| compound | symmetry | system | method | remark | result |
|---|---|---|---|---|---|
| rubidium sodium niobium oxide RbNa<sub>2</sub>NbO<sub>4</sub> | I-42m, #121 | - | GGA-PBEsol | - | E<sub>form</sub> -2.22 eV per atom |
| ZrHf<sub>2</sub>CN<sub>2</sub> | P3m1, #156 | under uniaxial strain of +3% in the [11-20] direction, other dimensions fixed | HSE12s | - | average DOS within approximately ±0.2 eV of the Fermi level 0.231 states/eV per atom; energy difference ΔE with respect to the unstrained lattice 16.63 meV per atom; axial stress under uniaxial loading (tensile positive) 14.02 GPa |
| Mo<sub>2</sub>Nb<sub>2</sub>CN<sub>2</sub> | Imm2, #44 | - | vdW-DF2 | - | average DOS within approximately ±0.2 eV of the Fermi level 0.505 states/eV per atom |
| VPd intermetallic | P4/nmm, #129 | - | GGA-PBEsol | without LO-TO splitting | top zone-centre optical mode 255 cm-1 |